Calculations on Ba$_{8}$RhAu$_{2}$ (C2/m) with r2SCAN+rVV10 yield an elastic constant C$_{11}$ of 17.7 GPa, an elastic constant C$_{12}$ of 7.8 GPa, an elastic constant C$_{13}$ of 6.4 GPa, an elastic constant C$_{22}$ of 24.1 GPa, an elastic constant C$_{23}$ of 6.8 GPa and an elastic constant C$_{33}$ of 22.7 GPa.